DFT results

According to r2SCAN meta-GGA, Nb8Ni3Ru (space group C2/m) has a mean distance from the Ru site to its 12 nearest neighbours of 2.751 Å.
At the r2SCAN meta-GGA level, Mo5Ru2 (space group C2/m, No. 12) shows a mean distance from the Ru site to its 12 nearest neighbours of 2.742 Å.
According to DFT (PBEsol), Ru3Co4Ni (space group Pm, No. 6) has a mean distance from the Ru site to its 12 nearest neighbours of 2.551 Å.
According to r2SCAN meta-GGA, Ru2CuAl (space group P2/m, No. 10) has a mean distance from the Ru site to its 12 nearest neighbours of 2.660 Å.
According to DFT (PBEsol), Ru2Co3Pd2 (space group C2/m) has a mean distance from the Ru site to its 12 nearest neighbours of 2.597 Å.
At the DFT (PBEsol) level, Co2Ag2Ru3 (space group Cm, No. 8) shows a mean distance from the Ru site to its 12 nearest neighbours of 2.684 Å.
According to DFT (PBEsol), FeRu2 (space group P21/m, No. 11) has a mean distance from the Ru site to its 12 nearest neighbours of 2.606 Å.